First-principles data

Compound; Space group; Functional; Volume [Å3/atom]
F6LiRbTi; P312, no. 149; DFT-HSE06; 16.2
Mg4Hg2STe5; P3m1; DFT-HSE06; 25.6
AuMnZr6; Pmmm, no. 47; DFT-PBEsol; 19.8
YScMg6; P4/mmm; PET-MAD-S 1.6 (machine-learned potential); 24.4
AlB2InP4; P3m1, no. 156; SCAN+rVV10; 16.8
As2TaW; Imm2, no. 44; MACE-MPA-0 (machine-learned potential); 16.6
BaSrCa2Zn4Ge4; C2/m; DFT-r2SCAN; 23.8
ordered RhIn0.2Al0.8; P4/mmm, no. 123; DFT-PBEsol; 13.8